First-principles data

Calculations on a cubic ErSb(100)/cubic BaZrO<sub>3</sub>(100) junction with r2SCAN+rVV10 (remark: this method failed a lab check: work of separation) yield a work of separation (WoS) of 1.18 J m-2.
Calculations on a trigonal GeO<sub>2</sub>(10-10)/face-centered cubic Al(111) junction with r2SCAN+rVV10 (remark: this method missed its lab check) yield a bulk static dielectric constant of the film material along the film normal of 6.02 and a high-frequency relative permittivity ε<sub>∞</sub> of the film's bulk crystal along the interface normal of 2.99.
With r2SCAN+rVV10 with HSE06 band edges, we obtain for the orthorhombic ScAlN<sub>2</sub>(100) [wurtzite (11-20)]/orthorhombic GeSe(100) interface a valence band discontinuity ΔE<sub>v</sub> (positive if higher in ScAlN<sub>2</sub>) of -1.48 eV and a conduction band discontinuity ΔE<sub>c</sub> (positive if higher in ScAlN<sub>2</sub>) of 1.40 eV.
With r2SCAN+rVV10 with HSE06 band edges, we obtain for the tetragonal BiOF(001)/orthorhombic NaAlF<sub>4</sub>(010) interface a valence band discontinuity ΔE<sub>v</sub> (positive if higher in BiOF) of 2.32 eV.
With r2SCAN+rVV10, we obtain for a cubic BaF<sub>2</sub>(111)/hexagonal Co(0001) junction (remark: an idealized interface; this method failed its lab check) a relaxed-ion inverse interface capacitance of -0.4 m²/F and an added EOT (electronic + ionic response) of -0.1 Å.
With DFT-r2SCAN, we obtain for amorphous Hf<sub>0.7</sub>Ga<sub>0.3</sub>O<sub>1.85</sub>/In<sub>2</sub>AsP (remark: a learned potential made the glass; this method failed its lab check) an insulator density of 7.637 g/cm^3 and an optical dielectric constant of the insulator of 3.803.
Calculations on a body-centered cubic V(111)/rhombohedral Sb<sub>2</sub>TeSe<sub>2</sub>(0001) junction with r2SCAN+rVV10 yield a shortest distance across the interface of 2.69 Å.
With DFT-r2SCAN, we obtain for Cd<sub>2</sub>SeTe(110) with a ScSi overlayer a specific interfacial energy of -0.52 J m-2.
With r2SCAN with HSE06 band edges, we obtain for the CoZn/amorphous HfSiO<sub>4</sub> interface (remark: a learned potential made the glass; doubtful) a p-type barrier height of 4.621 eV.
Calculations on a hexagonal V<sub>2</sub>AlC(0001)/fcc Cu(111) junction with r2SCAN+rVV10 yield a work of separation (WoS) of 4.24 J m-2, a shortest distance across the interface of 2.43 Å and a V<sub>CPD</sub> of -0.06 eV.
Calculations on the cubic Rb<sub>2</sub>O(111)/cubic SiC<sub>2</sub>N<sub>4</sub>(111) interface with r2SCAN+rVV10 with HSE06 band edges yield a valence band discontinuity ΔE<sub>v</sub> (positive if higher in Rb<sub>2</sub>O) of 1.93 eV and a conduction band discontinuity ΔE<sub>c</sub> (positive if higher in Rb<sub>2</sub>O) of -0.89 eV.
Calculations on the monoclinic Bi<sub>2</sub>In<sub>4</sub>S<sub>9</sub>(001)/rhombohedral BiAlO<sub>3</sub>(11-20) interface with r2SCAN+rVV10 with HSE06 band edges yield a valence band discontinuity ΔE<sub>v</sub> (positive if higher in Bi<sub>2</sub>In<sub>4</sub>S<sub>9</sub>) of 0.84 eV.
With HSE06+SOC, we obtain for Cd<sub>0.6875</sub>Mg<sub>0.3125</sub>Se/Cd<sub>0.875</sub>Mg<sub>0.125</sub>Se (substrate: GaSb(001)) a conduction band discontinuity ΔE<sub>c</sub> (positive if higher in Cd<sub>0.875</sub>Mg<sub>0.125</sub>Se) of -0.211 eV, a valence band discontinuity ΔE<sub>v</sub> (positive if higher in Cd<sub>0.6875</sub>Mg<sub>0.3125</sub>Se) of -0.106 eV, a calculated energy gap of Cd<sub>0.6875</sub>Mg<sub>0.3125</sub>Se of 1.921 eV and a calculated energy gap of Cd<sub>0.875</sub>Mg<sub>0.125</sub>Se of 1.605 eV.
Calculations on 4H-SiC(000-1) with a RhSn overlayer with r2SCAN with HSE06 band edges (remark: this method failed its lab check) yield an n-type barrier height of 1.29 eV and a p-type barrier height of 1.85 eV.
Calculations on Cu3Au(111) on Nb2O5(110) (B-type pentoxide structure) with r2SCAN+rVV10 (remark: this method failed a lab check: a work of adhesion's change between two substrates) yield an interfacial cleavage energy of 0.92 J m-2, a work of adhesion (capped at twice the metal surface energy) of 0.92 J m-2 and a contact angle θ of 116 deg.
Calculations on the t-ZrO<sub>2</sub>(101)/rhombohedral Bi<sub>2</sub>Te<sub>2</sub>S(0001) interface with r2SCAN+rVV10 with HSE06 band edges yield a valence band discontinuity ΔE<sub>v</sub> (positive if higher in ZrO<sub>2</sub>) of -2.64 eV.